At the GFN1-xTB (tight binding) level, wurtzite GaAs (-0.75% biaxial strain in the (0001) plane) shows a lowest optical phonon frequency at Γ (imaginary shown as negative) of 46.51 cm-1.
At the PBEsol level, Zn₃SSeTe (P3m1) shows a lowest optical phonon frequency at Γ (imaginary shown as negative) of 30.10 cm-1.
At the PET-OMat-S+D3(BJ) (machine-learned potential) level, ordered Hf₀.₅Zr₀.₅Se₂ (C2/m) shows a lowest optical phonon frequency at Γ (imaginary shown as negative) of 62.94 cm-1.
At the PET-OMat-S (machine-learned potential) level, ordered Al₂.₅In₀.₅N₂As (Cm) shows a lowest optical phonon frequency at Γ (imaginary shown as negative) of 51.44 cm-1.
According to PET-OMat-S (machine-learned potential), a two-dimensional structure of GaBCO has a lowest optical phonon frequency at Γ (imaginary shown as negative) of -59.56 cm-1.
At the CHGNet 0.3.0 (machine-learned potential) level, cubic YSn₃ (-3.6% uniaxial strain along [111]) shows a lowest optical phonon frequency at Γ (imaginary shown as negative) of -26.60 cm-1.
According to SevenNet-0 (machine-learned potential), YTaO₄ (Cmmm) has a lowest optical phonon frequency at Γ (imaginary shown as negative) of -51.10 cm-1.
At the GFN1-xTB (tight binding) level, Al₅GaP₆ (P31m) (-1.6% biaxial strain in the (0001) plane) shows a lowest optical phonon frequency at Γ (imaginary shown as negative) of 86.17 cm-1.
At the CHGNet 0.3.0 (machine-learned potential) level, a two-dimensional structure of MoSSe (+1% biaxial strain in its plane) shows a lowest optical phonon frequency at Γ (imaginary shown as negative) of 150.5 cm-1.
At the LDA level, YScN₂ (P4/mmm) shows a lowest optical phonon frequency at Γ (imaginary shown as negative) of -131.7 cm-1.
At the MACE-MPA-0 (machine-learned potential) level, CdZnSeTe (P3m1) shows a lowest optical phonon frequency at Γ (imaginary shown as negative) of 41.12 cm-1.
According to PET-OMAD-S (machine-learned potential), TaSiC2 (P63mc) has a lowest optical phonon frequency at Γ (imaginary shown as negative) of 37.48 cm-1.